[r2SCAN+rVV10] C4H2F2N2O3 (P212121, no. 19): bulk over shear modulus = 2.19, longitudinal sound speed = 3.59 km/s, transverse sound speed = 1.91 km/s, mean sound speed = 2.14 km/s, Debye temperature = 293 K, minimum lattice thermal conductivity = 0.88 W/(m K)